First-principles data

When the gas-phase reaction Ir(iPr-amd)(C2H4)2 → Ir(iPr-amd)(C2H4) + C2H4 (iPr-amd: N,N'-diisopropylacetamidinato) is calculated with ωB97M(2)//PBE0-D3(BJ) (remark: not checked against measurements), the enthalpy of bond dissociation at 298 K is 213.1 kJ/mol.
When Y2Ni12As7 (P-6) (r2SCAN structure) is calculated with r²SCAN + Boltzmann transport with a constant relaxation time (remark: this method missed its lab check on Hall coefficients for a constant mean free path; so anisotropic that a polycrystal's value can lie far from the mean), the ordinary Hall effect (OHE) coefficient in a weak a-axis magnetic field at 295 K (negative for electrons) is 3.57 ×10⁻¹⁰ m³/C, the RH (ordinary, B → 0, B ∥ c, T = 295 K, negative if electron-like) is 4.50 ×10⁻¹⁰ m³/C and the ordinary ⟨RH⟩ (295 K, B → 0, orientation average) is 3.88 ×10⁻¹⁰ m³/C.